Calculated properties

According to scalar-relativistic MP2, an isolated F⁰–Ta⁰ atom pair (zero of energy at infinitely separated atoms, lowest electronic state obtained) (remark: not checked against measurements; lacks spin-orbit coupling, which matters here) has an interaction energy (1.4 Å apart) of -0.335 eV and an interaction energy (1.5 Å apart) of -3.535 eV.
At the PBE0-D3(BJ)//ωB97X-D3(BJ) level, the reactant adduct in the vapor-phase protolysis step WCl5 + HCOOH → W(HCOO)Cl4 + HCl (total electron spin 1/2) (remark: not checked against measurements; strong spin-orbit coupling is left out) shows an enthalpy at 298 K relative to the separated reactants of -82.0 kJ/mol.
At the r²SCAN+rVV10 level, the AbA BaB AbA BaB polytype of 4-layer WS2 (stacking sequence read from the bottom up, capital letters denote anions) (remark: not checked against measurements) shows an interlayer binding energy (per interface) of 22.62 meV/Å², an electrostatic potential step (vacuum above minus below) of 0.0 mV and an out-of-plane 2D polarization (positive upward) of 0.000 pC/m.
At the PBEsol ΔSCF on r²SCAN+rVV10 geometries level, a C atom (in C9H9O3Ru; bonded to O and Ru) of the adsorbed product of the step Ru(dmbd)(CO)3 → C9H9O3Ru* + H* (Ru(dmbd)(CO)3 dissociates at a C-H bond of one of the diene's methyls; dmbd = 2,3-dimethylbutadiene) on bare Pt(111) (coverage 0.94 per nm²) (remark: not checked against measurements; the program warned about the relaxation's electronic state; the product may have lower forms) shows a core-level C 1s binding-energy shift (relative to C bonded to O and Ru in gaseous Ru(dmbd)(CO)3, after adding the adsorbate-free surface's work function) of -0.78 eV.
According to r²SCAN+rVV10, a tetragonal P4mm BaTiO3(001) slab between two TiC(001) contacts held at the same potential (16 cation planes thick, ending in TiO2 below and BaO above, rock-salt TiC strained to fit the film, abrupt single-domain model, polarized away from the top interface, planes counted from the interface that the polarization points away from) (remark: not checked against measurements; the electrode is strained by up to 8.2%) has a density of states at the Fermi level in cation plane 13 of 0.0019 per eV per cation, a density of states at the Fermi level in cation plane 14 of 0.14 per eV per cation, a density of states at the Fermi level in cation plane 15 of 0.0020 per eV per cation and a density of states at the Fermi level in cation plane 16 of 0.14 per eV per cation.
At the r²SCAN+rVV10 level, C-doped tetragonal Hf0.5Zr0.5O2 (P42/nmc) with 6.25% of the cation sites substituted (stress-free, Hf15Zr15C2O64 SQS supercell, one configuration) (remark: the tetragonal cell is distorted, and is tetragonal only on average) shows a mean Bader charge of C of 2.36 e, a mean Bader charge of Hf of 2.73 e, a mean Bader charge of Zr of 2.70 e and a mean Bader charge of O of -1.35 e.
At the RPBE//rev-vdW-DF2 level, N(ads) on Rh(111) predosed with O to 9.9 atoms per nm² (cell cross-section 1.01 nm^2) (remark: the same calculation in rev-vdW-DF2 missed its lab check on clean surfaces; the layer rearranges into a higher form than its reference, and a lower one may exist; the search may have missed a lower arrangement of the layer) shows a formation energy (against NH3(g) and H2(g)) of 2.38 eV and a change in adsorption energy from the clean surface (positive if weaker) of 1.61 eV.
According to HSE06 on r²SCAN geometries, an H atom (neighbours Zn at 1.65 Å (which has 3 O), Zn at 1.77 Å (4 O); nearest O at 2.55 and 2.66 Å) at an O vacancy holding one H (charge -1; as H on metal; the missing O was bonded to 4 Zn; nearest metals Zn at 1.9 Å, Zn at 2.1 Å, Zn at 2.1 Å, Zn at 2.8 Å and Zn at 3.0 Å) in a-In–Ga–Zn–O with cation ratio In:Ga:Zn = 1:1:4 (remark: such values missed their lab check, which had only other elements; a learned potential made the glass; it may ionize in a larger cell; metals trap two of the electrons, and in HSE06 such forms are almost never as stable as charge +1) has a quadrupole coupling C_Q of ²H of 0.053 MHz and a field-gradient asymmetry η of 0.65.